{"compound": "CrTe", "space_group": "I-4m2, #119", "method": "r²SCAN", "remark": "not the ground state", "mass density [g/cc]": 5.452, "average distance from each atom to its closest neighbor [Å]": 2.735, "cell parameter a [Å]": 5.023, "c-axis length [Å]": 4.337, "mean bond length between the Cr site and its 4 nearest neighbours [Å]": 2.735}
{"compound": "Mg7Pb", "space_group": "P-6m2, #187", "method": "HSE06", "formation energy per atom [eV atom⁻¹]": -0.04}
{"compound": "Ga5AlN3As3", "space_group": "P3m1", "system": "-1.2% biaxial strain in the (0001) plane", "method": "HSE06", "calculated band gap [eV]": 0.00}
{"compound": "Sn2HgSeTe2", "space_group": "I4/mmm, #139", "method": "GGA-PBEsol", "V/N [Å³ per atom]": 28.3}
{"compound": "La2SbSe", "space_group": "Fd-3m, #227", "method": "AM05", "remark": "doubtful: it includes the strain energy of another functional's geometry", "relative energy E_rel (reference: R-3m ordering) [meV/atom]": -0.358}
{"compound": "LaCu2BiO2Te2", "space_group": "Cmm2", "system": "Cmm2 order", "method": "r²SCAN", "electron effective mass [m0]": 0.33}
{"compound": "Nb2SiC", "space_group": "P63/mmc", "method": "OFR2", "V/N [Å³ per atom]": 13.8}
{"compound": "SrMgAg2Au3", "space_group": "C2, #5", "method": "N12", "calculated band gap [eV]": 0.00}
{"compound": "V5S2Se4Te4", "space_group": "P3m1, #156", "system": "at the lattice parameters of Sn5S2Se4Te4", "method": "PBEsol+DMFT", "largest long-lived d-shell local moment in the paramagnetic state [μ_B]": 1.868, "maximum short-time (τ = 0) d-shell moment [μ_B]": 2.364, "mass enhancement factor": 2.846}
{"compound": "LiP2VS6", "space_group": "P2/c, #13", "method": "HSE06+D3(BJ)", "remark": "not the ground state", "maximum site-projected spin moment [μ_B]": 1.882}
{"compound": "AlCuF6", "space_group": "R-3, #148", "method": "r²SCAN", "remark": "doubtful", "electron effective mass [m0]": 6.15}
{"compound": "C6H10F6N2Si", "space_group": "P2/c", "method": "HSE06+D3", "cell parameter a [Å]": 5.540, "lattice parameter b [Å]": 11.15, "c-axis length [Å]": 9.368, "mass density [g/cc]": 1.779, "average distance from each atom to its closest neighbor [Å]": 1.261, "lattice angle β of the conventional cell [degrees]": 125.5}
{"compound": "Ta3Au3Zn3Al2Ga", "space_group": "P-1, #2", "method": "PET-OMat-S (machine-learned potential)", "Voigt–Reuss–Hill shear modulus [GPa]": 59.99, "VRH Young's modulus [GPa]": 157.8, "ν_H": 0.315, "aggregate compressional wave velocity V_P [km s⁻¹]": 4.242, "v_t (polycrystal) [km s⁻¹]": 2.204, "Debye temperature derived from elastic moduli [K]": 289.7}
{"compound": "RuNi5", "space_group": "Amm2", "system": "+2.4% biaxial strain in the (010) plane", "method": "r²SCAN", "remark": "doubtful", "strain energy E_s [meV/atom]": 15.11, "average in-plane normal stress (+ tensile, − compressive) [GPa]": 8.963}
{"compound": "Cd2GeS4", "space_group": "I-42m, #121", "method": "HSE06", "formation energy per atom [eV atom⁻¹]": -0.60}
{"compound": "Cu2MgCl4", "space_group": "I-42m", "method": "mTASK", "calculated band gap [eV]": 3.50}
{"compound": "C20H16", "space_group": "P-1, #2", "system": "external pressure of 3 GPa", "method": "HSE06+D3", "calculated E_g (direct) [eV]": 3.650}
{"compound": "MgPd5Cu2", "space_group": "I4/mmm, #139", "method": "r²SCAN", "formation energy per atom [eV atom⁻¹]": -0.29}
{"compound": "orthorhombic Ti3Sn", "system": "-4.5% biaxial (001) strain at constant perpendicular cell length", "method": "GGA-PBEsol", "calculated band gap [eV]": 0.00}
{"compound": "Y3Os2Au", "space_group": "P4/mmm, #123", "method": "HSE06", "formation energy per atom [eV atom⁻¹]": -0.41}
{"compound": "SrMgNi2Si2", "space_group": "P-3m1, #164", "system": "at the lattice parameters of SrMgPt2Si2", "method": "HSE06", "electronic density of states near the Fermi level (within about 0.2 eV) [states/eV per atom]": 0.299}
{"compound": "La4SiGe3", "space_group": "Cm, #8", "method": "HSE06", "calculated band gap [eV]": 0.00}
{"compound": "Ga2AlN3", "space_group": "Cm, #8", "method": "GGA-PBEsol", "mean bond length between the Ga site and its 4 nearest neighbours [Å]": 1.944}
{"compound": "Fe2ZnSi", "space_group": "P4/mmm", "method": "GGA-PBEsol", "magnetization M [μ_B/atom]": 0.34}